Computed values

monoclinic HfO2 [P21/c], Nb on Hf's site next to interstitial N, charge +1, spin 1/2, about C1 symmetry, nucleus: O with 1 Nb at 1.98 Å and 2 Hf at 2.10 to 2.14 Å, 2.9 Å from the atom with the most spin
functional: r²SCAN on HSE06 geometries
remark: this charge is never the stable one; the sign means little, as η is near 1
nuclear quadrupole coupling constant of ¹⁷O: -2.14 MHz

monoclinic ZrO2 [P21/c], F on O's site next to Ti on Zr's site, charge -1, spin 1, on the O site with 3 Zr at a mean 2.09 Å, about C1 symmetry, nucleus: O with 3 Zr at 2.12 to 2.18 Å and 1 Ti at 2.27 Å, 2.27 Å from the atom with the most spin
functional: DD-PBE0 on HSE06 geometries
remark: the sign means little, as η is near 1
nuclear quadrupole coupling constant of ¹⁷O: 0.59 MHz